{"formula": "YRh₂In", "sg": "P4/mmm, no. 123", "xc": "r²SCAN", "In 5p orbital occupancy per atom": 2.0, "occupied In 5p band center relative to the Fermi level [eV]": -3.49}